Simulation summary

crystal & system & method & remark & reacting H-H distance at the transition state [Å] & reacting Mo-O distance at the transition state [Å] & reacting O-H distance at the transition state [Å] & reacting Mo-H distance at the transition state [Å] \\
\hline
amorphous SiO$_{2}$ surface bearing 4.1 OH groups per nm² & reaction O-H* + MoCp2H2 → O-MoH(C5H5)2* + H2 (MoCp2H2 = bis(cyclopentadienyl)dihydridomolybdenum) at a full inhibitor layer of bis(dimethylamino)dimethylsilane (bound by SiMe2(NMe2)2 + H* → SiC4H12N* + C2H7N; 2.1 per nm²), less one molecule per cell,, slab cell with a surface area of 1.45 nm² & r2SCAN+rVV10 & a spectator ligand has slipped on or left its metal; includes a rearrangement of the surface; one patch of a glass that a learned potential made; the reference layer relaxed to a lower form; the slab has a lower form & 1.68 & 2.30 & 0.98 & 1.72 \\